First-principles data

CsCl-type ScIr by r²SCAN -> magnetic moment 0.00 μB per atom
ditungsten boride (W2B) [#140], (001) slab by r²SCAN -> adsorption energy of H by r2SCAN -0.89 eV, adsorption energy of Cl by r2SCAN -2.18 eV, adsorption energy of H less that of Cl by r2SCAN 1.28 eV